Computed values

Calculations on Sc3Ga2N5 (C2/m) with GGA-PBEsol yield a volume of 10.5 A^3/atom. Calculations on Ta3Mo5 (Im-3m, No. 229) with GGA-PBEsol yield a volume of 16.1 A^3/atom.